{"compound": "amorphous indium zinc oxide with an atomic In:Zn ratio of 5:1", "system": "O atom (neighbours In at 2.08 Å (which has 4 O), In at 2.12 Å (6 O), Zn at 2.24 Å (5 O), In at 2.25 Å (6 O); 2.97 Å from the defect) at an O vacancy (charge +1; the missing O was bonded to 3 In; nearest metals In at 1.8 Å, In at 2.0 Å, In at 2.2 Å, In at 3.6 Å and In at 3.6 Å)", "method": "HSE06 on r²SCAN geometries", "remark": "not checked against measurements; a learned potential made the glass; this form is never the stable one in HSE06", "one-third of the trace of the ¹⁷O hyperfine tensor [MHz]": -23.2, "principal ¹⁷O hyperfine coupling constant of smallest magnitude [MHz]": -12.3, "intermediate-magnitude principal component of the oxygen-17 hyperfine interaction [MHz]": -12.4, "¹⁷O hyperfine tensor eigenvalue of greatest magnitude [MHz]": -44.8}